Simulation summary

formula	symmetry	case	functional	mean distance from O to 3 W neighbours (for the defect's O) [Å]
2H-WSe2	P63/mmc	O on Se's site, 2H polytype, at the measured lattice, charge 0, C3v symmetry	RPBE	2.088